Simulation summary

At the ωB97M-V//ωB97X-D3(BJ) level, gaseous MoHCpCl2 shows a multiplicity of the most stable spin state of 3.
According to r²SCAN, an Al_Zn-V_Zn pair in zinc-blende ZnS (space group F-43m) (charge -1, Cs symmetry, atom: the defect's Al, with 4 S as neighbours) (remark: the defect has a further local mode, which wasn't calculated) has a largest principal self-force constant with all other atoms frozen of 14.9 eV/Å², an intermediate principal value of the onsite force-constant tensor Φ_ii (all other atoms clamped) of 11.4 eV/Å² and a self-force constant along the softest principal axis with the rest of the lattice frozen of 11.1 eV/Å².